First-principles data

Crystal  Space group  System  Functional  Remark  Defect formation energy [eV]
trigonal Li2BaMnV2O8  No. 147  neutral O vacancy (Vac_O) (4-fold site), 42-atom host supercell, chemical potentials taken from the elemental phases  PBEsol  -  5.44
tetragonal La2Au4GaSi3  No. 115  neutral Au vacancy (V_Au) (site 3 of 3), 30-atom host supercell, chemical potentials taken from the elemental phases  optB86b-vdW  doubtful: it includes the strain energy of another functional's geometry  1.61
monoclinic Rb2Zn2OS2  No. 12  neutral S interstitial (S_i), 28-atom host supercell, chemical potentials taken from the elemental phases  r2SCAN  -  1.48
triclinic Ag7Al3  No. 1  neutral Ag vacancy (V_Ag) (site 5 of 7), 30-atom supercell, Al-rich conditions  HSE06  doubtful: it includes the strain energy of another functional's geometry  0.67
Ca2Ir3PdGe4  P-4m2  neutral B interstitial, 30-atom cell, from the pure elements  PBEsol  -  1.09
Ga6PAs4Sb  Cm  neutral As vacancy (site 4 of 4), 36-atom cell, from the pure elements  LDA  doubtful: it includes the strain energy of another functional's geometry  3.00
cubic Nb3Mo13  No. 221  neutral Mo vacancy (V_Mo) (site 1 of 4), 32-atom supercell, Mo-rich conditions  r2SCAN+D3(BJ)  doubtful  4.21
monoclinic Y5ScSb6  No. 12  neutral Sb interstitial (Sb_i), 36-atom host supercell, chemical potentials taken from the elemental phases  r2SCAN  -  3.65
orthorhombic InAl3N4  No. 38  neutral Al interstitial (Al_i), 32-atom host supercell, chemical potentials taken from the elemental phases  r2SCAN+rVV10  doubtful: it includes the strain energy of another functional's geometry  6.10
Cr2CoB2  P4/mbm  neutral B vacancy, 40-atom cell, from the pure elements  r2SCAN  -  1.91
trigonal ZrNb3CN3  No. 156  neutral C vacancy (V_C), 32-atom host supercell, chemical potentials taken from the elemental phases  HSE06  doubtful: it includes the strain energy of another functional's geometry  1.51
trigonal Ti2Ru2NiAl  No. 156  neutral Al vacancy (V_Al), 36-atom host supercell, chemical potentials taken from the elemental phases  HSE06  doubtful: it includes the strain energy of another functional's geometry  3.27
Sc4RhPd2Au  R-3m  neutral Pd-on-Au antisite, 32-atom cell, from the pure elements  SG4  doubtful: it includes the strain energy of another functional's geometry  -0.07
trigonal CsFeGaF6  No. 149  neutral F vacancy (V_F), 27-atom host supercell, chemical potentials taken from the elemental phases  PBEsol  -  4.41
orthorhombic Ta3Ir5  No. 65  neutral Ir-on-Ta antisite (Ir_Ta) (next to 10 Ir and 2 Ta), 32-atom supercell, Ir-rich conditions  PBEsol  -  -0.58
tetragonal Pb6CdTe7  No. 139  neutral Pb vacancy (V_Pb) (site 3 of 3), 28-atom host supercell, chemical potentials taken from the elemental phases  PET-OMat-S (machine-learned potential)  -  1.96